We ran HSEsol on VReAs (space group P4/nmm, #129) and found that its V/N is 15 A^3/atom.